Computed values

When a surface Zr atom (bonded to 6 O, and to O of the adsorbate; 1.6 Å below the adsorbate-free surface's top heavy atom) beside reacted BuPO3H2 (split into C4H10O3P (on Zr) and H (on O)) on monoclinic ZrO₂(1̄11) hydroxylated to 4.5 bridged OH groups/nm² (coverage 0.75 × 10¹⁴ cm⁻²) is calculated with HSE06 ΔSCF on r²SCAN+rVV10 geometries (remark: its lab check passed, but had no case like this; its calibration, in a metal, may not carry over; other products may be lower; less sure for a transition metal in a compound), the core-level Zr 3d5/2 binding energy (from the vacuum level of the adsorbate-free surface, calibrated to one measured line) is 185.89 eV. When a Zr atom (bonded to 4 Cl, and to 2 O of the surface) of intact adsorbed ZrCl4 on α-cristobalite SiO2(101) with 4.9 single silanols per nm² (coverage 0.61 per nm²) is calculated with r²SCAN ΔSCF on r²SCAN+rVV10 geometries (remark: its lab check passed, but had no case like this; its calibration, in a metal, may not carry over; less sure for a transition metal in a compound), the core-level Zr 3d5/2 binding energy (from the vacuum level of the adsorbate-free surface, calibrated to one measured line) is 188.15 eV. We ran HSE06 ΔSCF on r²SCAN+rVV10 geometries on a Zr atom (in C6H18N3Zr; bonded to 3 N, and to Si of the surface) of the adsorbed product of the step Si-H* + Zr(NMe2)4 → Si-Zr(NMe2)3* + HNMe2 on silicon (100) surface in the 2×1 reconstruction with one hydrogen atom bonded to each dimer atom (coverage 0.85 × 10¹⁴ cm⁻²) (remark: its lab check passed, but had no case like this; its calibration, in a metal, may not carry over; the product may have lower forms; less sure for a transition metal in a compound) and found that its core-level Zr 3d5/2 binding energy (from the vacuum level of the adsorbate-free surface, calibrated to one measured line) is 185.04 eV. When a Zr atom (bonded to 4 I, and to 3 O of the surface) of intact adsorbed ZrI4 on hydroxylated α-Al2O3(0001), with 15.3 bridging OH per nm² (coverage 0.73 per nm²) is calculated with r²SCAN ΔSCF on r²SCAN+rVV10 geometries (remark: its lab check passed, but had no case like this; its calibration, in a metal, may not carry over; less sure for a transition metal in a compound), the core-level Zr 3d5/2 binding energy (from the vacuum level of the adsorbate-free surface, calibrated to one measured line) is 186.12 eV. We ran RPBE ΔSCF on r²SCAN+rVV10 geometries on a Zr atom (bonded to 4 N, and to Ni of the surface) of intact adsorbed Zr(NMe2)4 on clean NiAl(110) slab (coverage 1.08 × 10¹⁴ cm⁻²) (remark: its lab check passed, but had no case like this; its calibration, in a metal, may not carry over; less sure for a transition metal in a compound) and found that its core-level Zr 3d5/2 binding energy (from the Fermi level, calibrated to one measured line) is 180.20 eV. When a Zr atom (bonded to 4 N, and to O of the surface) of intact adsorbed Zr(NMe2)4 on amorphous HfO2 with 6.7 OH per nm² (coverage 0.84 per nm²) is calculated with r²SCAN ΔSCF on r²SCAN+rVV10 geometries (remark: its lab check passed, but had no case like this; one small patch, and a learned potential made the glass; its calibration, in a metal, may not carry over; at best metastable, as a reacted form is lower; a bond of the surface opens; less sure for a transition metal in a compound), the core-level Zr 3d5/2 binding energy (from the vacuum level of the adsorbate-free surface, calibrated to one measured line) is 185.18 eV.